Simulation summary

hydroxylated (101) face of α-cristobalite SiO₂ with 4.9 OH nm⁻² present as single silanols, band of the Hf-O stretch of O bonded to C and Hf (mixed with the O-C stretch of CH3 bonded to O; 2 modes per cell) at the reacting site before the step O-Hf(OMe)3* → O-HfH(OMe)2* + H2C=O (earlier: Hf(OMe)4 monomer binds at O-H and loses OMe as MeOH), simulation cell of 1.6 nm²
functional: GGA-PBEsol
remark: not checked against measurements; less sure, as it couples to atoms that were held
out-of-plane IR intensity per cell: 30 km/mol

p(2×2)-O on Ru(0001) at a quarter monolayer in hcp hollows, band of the antisymmetric Ru-O stretch of O bonded to four Ru (the lower in wavenumber of 2 such; one mode per cell) at the reacting site after the step RuCp2 → Ru(C5H5)* + C5H5*, simulation cell of 1.0 nm²
functional: r²SCAN+rVV10
remark: not checked against measurements; the product may have lower forms
out-of-plane IR intensity per cell: 0.0 km/mol

amorphous InGaZnO4 with 6.9 OH per nm², band of the O-H stretch of weakly hydrogen-bonded OH bonded to two Zn (one mode per cell) at the reacting site after the step O-AlCl2* + H2O → O-AlCl(OH)* + HCl (earlier: AlCl3 monomer binds at O-H and loses Cl as HCl), 1.2 nm² cell
functional: r²SCAN+rVV10
remark: not checked against measurements; one small patch, and a learned potential made the glass; noisy force constants; the product may have lower forms
out-of-plane IR intensity per cell: 12 km/mol

NH₂/NH-terminated β-Si₃N₄(0001) (6.0 NH₂ nm⁻², 6.0 NH nm⁻²), band of the Hf-N stretch of NH2 bonded to Hf (the higher in wavenumber of 2 such; one mode per cell) at the reacting site after the step N-HfCl2(NH2)* + NH3 → N-HfCl(NH2)2* + HCl (earlier: HfCl4 binds at N-H and loses Cl as HCl, then NH3 replaces the grafted group's Cl with NH2, releasing HCl), simulation cell of 1.5 nm²
functional: GGA-PBEsol
remark: not checked against measurements; the product may have lower forms; less sure, as it couples to atoms that were held; rough, from few k-points
I_IR per cell (in-plane, x + y): 330 km/mol

otherwise clean Si(001)-2×1, with its top layer of Ge, band of the antisymmetric Ge-Si stretch of SiH bonded to two Ge and Si (mixed with the motion of the slab's own bonds; one mode per cell) at the reacting site after the step SiH2* → SiH* + H* (bridging neighbouring atoms of two dimers in one row (Ge and Ge)), simulation cell of 2.4 nm²
functional: GGA-PBEsol
remark: not checked against measurements; the product may have lower forms
out-of-plane IR intensity per cell: 0.0 km/mol

Mo(110) with no preadsorbed species, band of the antisymmetric deformation of CH3 bonded to Al (2 modes per cell) at the reacting site after the step AlHMe2 → AlMe2* + H*, simulation cell of 1.1 nm²
functional: GGA-PBEsol
remark: not checked against measurements; the product may have lower forms
out-of-plane IR intensity per cell: 1.1 km/mol

OH-covered monoclinic HfO₂(1̄11) (2.3 terminal OH nm⁻², 2.3 bridging OH nm⁻²), band of the O-H stretch of hydrogen-bonded OH bonded to two Hf (2 modes per cell) at the reacting site before the step O-H* + SiCl4 → O-SiCl3* + HCl, simulation cell of 1.3 nm²
functional: GGA-PBEsol
remark: not checked against measurements; rough, from few k-points
I_IR per cell (in-plane, x + y): 5000 km/mol

hydroxyl-terminated α-Al₂O₃(0001) (15.3 μ-OH/nm²), band of the Mo-F stretch of F bonded to Mo (the higher in wavenumber of 2 such; one mode per cell) at the reacting site before the step O-H* + O-MoF5* → (O)2MoF4* + HF (earlier: MoF6 binds at O-H and loses F as HF), simulation cell of 1.4 nm²
functional: r²SCAN+rVV10
remark: not checked against measurements
out-of-plane IR intensity per cell: 43 km/mol

Ir(111) with no preadsorbed species, band of the antisymmetric Si-F stretch of F bonded to Si (the lower in wavenumber of 2 such; one mode per cell) at the reacting site before the step F* + SiF3* → SiF4 (earlier: SiF4 dissociates at its bond to F), simulation cell of 1.0 nm²
functional: rev-vdW-DF2
remark: not checked against measurements
out-of-plane IR intensity per cell: 9.9 km/mol

Ge(100)-2×1 saturated with one SH and one H per dimer (SH groups aligned on one side of the row), band of the S-H stretch of weakly hydrogen-bonded SH bonded to Ge (one mode per cell) at the reacting site after the step S-H* + SiMe3(NMe2) → S-SiMe3* + HNMe2, simulation cell of 1.3 nm²
functional: GGA-PBEsol
remark: not checked against measurements; the product may have lower forms
out-of-plane IR intensity per cell: 3.2 km/mol